First-principles data

crystal & symmetry & system & theory & result \\
\hline
BN: monolayer hexagonal BN with 1 C and 1 O added, and 3 B removed, structure edb938 & - & - & r2SCAN meta-GGA & E_rel (start = 0) -1.32 eV \\
Rb₂ZrBr₆ & #225 & - & r2SCAN+rVV10 & E_form -1.86 eV per atom \\
Na₃BaLaO₄ & #12 & - & r2SCAN meta-GGA & ρ 4.33 g/cm³; E_coh 4.61 eV per atom \\
Ni₂Pt₃Be₃ & #123 & (103) face, treated as non-magnetic & DFT (PBE) & surface energy σ 1.97 J/m^2 \\
Pt3Au/Ru(0001) at −1% strain, 300 °C, 10000 Pa & - & - & RPBE & min. ΔEex with the 2nd layer 1.13 eV; forward barrier of the O + H step 0.77 eV; activation energy for OH + H 0.29 eV \\
Ba₂HfSe₄ & #139 & - & r2SCAN+rVV10 & magnetic moment 0.00 Bohr magnetons per atom \\
Ra2ScRh3 & Immm & (001) surface & r2SCAN meta-GGA & work function 1.93 eV \\
CuScSe2 & P63mc & - & r2SCAN meta-GGA & E_form -1.28 eV per atom \\